DFT results

crystal & space group & method & energy of formation [eV per atom] & experimental value \\
\hline
Zn2CdHgTe4 & I-4 & r2SCAN+rVV10 & -0.43 & - \\
TlRhGeS4 & R-3 & r²SCAN & -0.50 & - \\
Nb2Ti24O53 & C2 & r2SCAN+U & -3.24 & - \\
MoTeO6 & R-3 & r²SCAN & -1.45 & - \\
Mg2Ag3SbO6 & C2/m & r2SCANh & -1.62 & - \\
PdNi5Ti2 & P3m1 & r²SCAN & -0.46 & - \\
BeMn15Ca8P16 & P1 & r²SCAN & -0.97 & - \\
CuO & P42/mmc & r²SCAN & -0.76 & CuO (monoclinic, C2/c): formation enthalpy = -157.3 kJ/mol \\
GaO & Pnnm & rev-vdW-DF2 & -1.64 & - \\
LaBaH2OI & P4/nmm & r2SCAN+rVV10 & -1.89 & - \\
PtLa & P63/mmc & r²SCAN & -1.23 & PtLa (Cmcm): formation enthalpy = -199 kJ/mol, or -1.03 eV/atom (298 K, high temperature calorimetry) \\
Si3As & P-3m1 & r2SCAN+rVV10 & -0.03 & - \\
Pd11AgGdCa3O16 & Cm & r²SCAN & -1.38 & - \\
AgGa6Br6Cl5 & P1 & rev-vdW-DF2 & -0.81 & - \\
VLa6O12 & R-3 & r²SCAN & -3.35 & - \\
La3AgSb2Te2 & I212121 & r2SCAN+rVV10 & -1.37 & - \\
NiTh2La & Pnma & r2SCAN+rVV10 & -0.16 & - \\
ReTa2Ge & P4/nmm & r²SCAN & -0.27 & - \\
Cs2Rb2PdTe2Cl2 & Cmmm & rev-vdW-DF2 & -1.39 & - \\
CsRa3TaO6 & R-3c & r²SCAN & -2.75 & - \\
Fe8SnSe18 & P21 & r2SCAN+rVV10 & -0.32 & - \\
Ir3Os7La10Si10 & P21 & r²SCAN & -0.75 & - \\
WZnN2 & R3m & r²SCAN & -0.43 & - \\
MgCN2 & R-3m & r2SCAN0 & -0.75 & formation enthalpy = -61 kcal/mol (298 K) \\